According to hybrid DFT (HSE06), orthorhombic Ti₂LuNaO₆ (space group #38) has a calculated min. direct gap of 4.503 eV.
According to HSE06@PBE, Ruddlesden–Popper Nb₂SrLi₂O₇ (space group #63) (+0.75% biaxial strain in the (001) plane) has a calculated min. direct gap of 3.705 eV.